When CaMg₂Sb₂ (P3̄m1, #164) (+2.4% uniaxial strain along [1-100], other dimensions held) is calculated with PBE0@PBE, the theoretical Eg (direct) is 2.395 eV.
When C₂SiTi (P6₃mc, #186) (-0.8% uniaxial strain along [0001]) is calculated with PBEsol, the energy difference ΔE with respect to the unstrained lattice is 0.474 meV per atom and the axial stress under uniaxial loading (tensile positive) is -1.333 GPa.
We ran RPBE+SOC on As₄MoNb (Cm, #8) (+2.4% uniaxial strain along [010]) and found that its average DOS within approximately ±0.2 eV of the Fermi level is 0.492 states/eV per atom.
When FeH₆Mg₂ (Fm3̄m, #225) is calculated with HSE03, the theoretical Eg (direct) is 3.888 eV.
When InN₃Sc₂ (Immm, #71) is calculated with PBE, the cell length a is 3.253 Å, the cell length b is 4.588 Å, the length of lattice vector c is 9.687 Å, the density ρ is 5.667 g/cm3, the mean nearest-neighbour distance is 2.248 Å and the minimum first-shell distance around Sc is 2.225 Å.
When CuF₂Li (P4/mmm, #123) is calculated with PBE, the atomic volume is 11 Å^3/atom.
When Sr2GaTaO6 (I4/m) (-1% uniaxial strain along [001]) is calculated with PBEsol, the min. optical phonon freq. at Γ (imag. as negative) is -45.34 cm-1, the relative permittivity εr (electronic contribution, averaged over directions) is 4.554, the static refractive index n(0) averaged over directions is 2.134 and the birefringence (ne − no) is 0.011.
We ran optB88-vdW on ordered Hf₀.₄Zr₀.₆N (C2/m, #12) (-2.4% biaxial strain in the (010) plane) and found that its average DOS within approximately ±0.2 eV of the Fermi level is 0.304 states/eV per atom.
When C₆Cr₄MoNb (P6̄m2, #187) is calculated with PBE, the average DOS within approximately ±0.4 eV of the Fermi level is 0.433 states/eV per atom.
When Br₅ClRb₆ (C2/m, #12) (+1% biaxial strain in the (100) plane, other dimensions held) is calculated with r2SCAN, the electron effective mass m* is 0.34 m_0.
We ran r2SCAN on ordered Hf₀.₅Zr₀.₅Se₂ (R3̄m, #166) (at 6 GPa) and found that its cell length a is 4.927 Å, its length of lattice vector c is 17.68 Å, its density ρ is 7.851 g/cm3, its mean nearest-neighbour distance is 2.635 Å and its ⟨d⟩ from the Se site to its 4 NNs is 2.805 Å.
We ran PBEsol on Ba₂CaO₉Ti₃ (P3̄m1, #164) and found that its atomic volume is 12 Å^3/atom.